Calculated properties

According to HSE, alpha-quartz SiO2(0001) in P3_221, trigonal (9.2-Å-thick slab) has an ionization energy of 9.62 eV. In experiments on SiO2 (amorphous), the ionisation energy is 9.4 eV.
According to PBE+D3(BJ), a sheet of Bi2Te2Se in R-3m (3 layers) has an ionization energy of 5.02 eV.
At the r²SCAN level, a 2D sheet of W2Se3S in Cm, monoclinic (1 layer thick) (remark: doubtful) shows an ionization energy of 5.55 eV.
According to r²SCAN, SnSi3(1 0 0) in Pmma, orthorhombic (H-capped slab of thickness 4.0 Å) has an ionization energy of 5.21 eV.
According to PW91, a 2D sheet of Ge4TeSe3 has an ionization energy of 4.47 eV.
At the GGA-PBE level, the (11-20) surface of Hg2ZnS2Se in P3m1 (4.2 Å film) shows an ionization energy of 5.75 eV.
According to r2SCAN+D3(BJ)-ATM, a 2D sheet of Sb6SSe4Te4 (remark: doubtful) has an ionization energy of 5.39 eV.
At the GGA-PBE level, the (110) surface of KBiS2 in P4/mmm (11.8 Å film) shows an ionization energy of 4.26 eV.
According to RPBE, ZrHfO4(0 1 0) in Pmmn, orthorhombic (3.6-Å-thick slab) has an ionization energy of 6.08 eV.
According to GGA-PBEsol, Si2CGe(0 1 0) in Cm, monoclinic (3.5-Å-thick slab) has an ionization energy of 4.94 eV.
According to GGA-PBE, AlAgTe2(11-20) in P3m1, trigonal (4.4-Å-thick slab) has an ionization energy of 5.55 eV.
At the HSE06@PBE level, a sheet of MoSSe shows an ionization energy of 5.71 eV.